Calculated properties

Crystal, Symmetry, Method, Remark, Formation energy [eV/atom]
Au3Ag5Sn8, Pm, LDA+SOC, doubtful: it includes the strain energy of another functional's geometry, -0.09
WVS2Se2, P3m1, PBE+D3(BJ), -, -0.78